First-principles data

Na2MgMnO4 in No. 13 was studied in r2SCAN+U, where its cathodic limit vs. Li equals 1.60 V and its Li capacity of the first reduction step equals 142 mAh/g.
Lu2Mn2O7 in No. 227 was studied in r2SCAN+U, where its cathodic limit vs. Li equals 2.88 V and its Li capacity of the first reduction step equals 62 mAh/g.